Calculated properties

r2SCAN run on amorphous InGaZnO4 quenched at 3 K/ps, O atom (bonded to 1 In, 1 Ga and 1 Zn at 1.83 to 2.10 Å) (the higher in coupling of 2 such), quenched structure 1, no defects (remark: such values missed their lab check; a learned potential made the glass) finished: quadrupole coupling C_Q of ¹⁷O = 4.91 MHz, field-gradient asymmetry η = 0.05
r2SCAN run on amorphous In-Ga-Zn oxide (In:Ga:Zn = 3:2:1), O atom (bonded to 3 In; 2.87 Å from the defect) at an O vacancy (charge 0; the missing O was bonded to 2 In and 1 Ga; nearest metals In at 1.7 Å, In at 1.8 Å, Ga at 2.4 Å, In at 3.0 Å and Ga at 3.4 Å) (remark: such values missed their lab check; a learned potential made the glass) finished: quadrupole coupling C_Q of ¹⁷O = 4.61 MHz, field-gradient asymmetry η = 0.32
LAK on r2SCAN geometries run on non-crystalline In–Ga–Zn oxide with [In]:[Ga]:[Zn] = 4:1:1, O atom (bonded to 3 In and 1 Zn; 3.70 Å from the defect) at an O vacancy holding one H (charge -1; as H on metal; the missing O was bonded to 3 In and 1 Zn; nearest metals Zn at 1.6 Å, In at 2.1 Å, In at 2.2 Å, In at 3.6 Å and In at 3.7 Å) (remark: such values missed their lab check; a learned potential made the glass; it may ionize in a larger cell; metals trap two of the electrons, and in HSE06 such forms are almost never as stable as charge +1; includes a lasting rearrangement of the glass) finished: quadrupole coupling C_Q of ¹⁷O = -2.95 MHz
LAK on r2SCAN geometries run on non-crystalline In–Ga–Zn oxide with [In]:[Ga]:[Zn] = 2:2:1, O atom (bonded to 2 In and 1 Ga at 1.86 to 2.27 Å), quenched structure 6, no defects (remark: such values missed their lab check; a learned potential made the glass) finished: quadrupole coupling C_Q of ¹⁷O = 4.66 MHz
HSE06 on r2SCAN geometries run on non-crystalline In–Ga–Zn oxide with [In]:[Ga]:[Zn] = 2:1:2, O atom (bonded to 3 Zn at 1.90 to 1.92 Å), quenched structure 2, no defects (remark: such values missed their lab check; a learned potential made the glass) finished: quadrupole coupling C_Q of ¹⁷O = 3.34 MHz
r2SCAN run on amorphous In-Ga mixed oxide with a molar In-to-Ga ratio of 1:1, O atom (bonded to 1 In and 2 Ga; 3.72 Å from the defect) at interstitial H (charge -1; as H on metal; nearest metals Ga at 1.7 Å, In at 2.0 Å, Ga at 3.3 Å, In at 3.3 Å and In at 3.4 Å) (remark: such values missed their lab check; a learned potential made the glass; usually not the lowest form at this charge) finished: quadrupole coupling C_Q of ¹⁷O = 4.96 MHz, field-gradient asymmetry η = 0.37
HSE06 on r2SCAN geometries run on non-crystalline In–Ga–Zn oxide with [In]:[Ga]:[Zn] = 3:1:1, O atom (bonded to 3 In and 1 Zn; 2.81 Å from the defect) at an O vacancy holding two H (charge 0; as two H on metals; the missing O was bonded to 2 In and 2 Zn; nearest metals Zn at 1.9 Å, In at 2.2 Å, Zn at 2.5 Å, In at 2.5 Å and Zn at 3.0 Å) (remark: such values missed their lab check; a learned potential made the glass) finished: quadrupole coupling C_Q of ¹⁷O = 3.28 MHz
LAK on r2SCAN geometries run on amorphous In-Ga-Zn oxide (In:Ga:Zn = 3:1:2), O atom (bonded to 3 In and 1 Zn at 1.97 to 2.23 Å), defect-free, quenched sample 4 (remark: such values missed their lab check; a learned potential made the glass) finished: quadrupole coupling C_Q of ¹⁷O = 1.32 MHz